{"compound": "Zr4HCl4", "space_group": "R3m, #160", "method": "r²SCAN, from the optical spectrum", "intraband plasma frequency [eV]": 2.19}
{"compound": "Zr2TcOs", "space_group": "Fm-3m, #225", "system": "wavelength: 633, thickness: 10", "method": "r²SCAN, from the optical spectrum", "intraband plasma frequency [eV]": 6.46}
{"compound": "cubic BaPtAs", "method": "r²SCAN, from the optical spectrum", "intraband plasma frequency [eV]": 1.52}
{"compound": "MgRhSi", "space_group": "Pnma", "method": "r²SCAN, from the optical spectrum", "intraband plasma frequency [eV]": 4.41}
{"compound": "SrPb2Sn", "space_group": "P4/mmm, #123", "system": "wavelength: 532, thickness: 10", "method": "PBEsol, from the optical spectrum", "intraband plasma frequency [eV]": 4.29}
{"compound": "BaSr3Pd", "space_group": "Pm-3m, #221", "method": "r²SCAN, from the optical spectrum", "intraband plasma frequency [eV]": 2.65}
{"compound": "SnSbTe", "space_group": "P-3m1", "system": "wavelength: 300, thickness: 10", "method": "PBEsol, from the optical spectrum", "intraband plasma frequency [eV]": 1.68}
{"compound": "Li13Cu4Cl9", "space_group": "Cmmm, #65", "system": "wavelength: 729, thickness: 10", "method": "r²SCAN, from the optical spectrum", "intraband plasma frequency [eV]": 2.85}